Computed values

rhombohedral GaAl4Sb3As2 [#160] | GGA-PBEsol (remark: without LO-TO splitting) | highest-frequency Γ mode without LO–TO splitting: 355 1/cm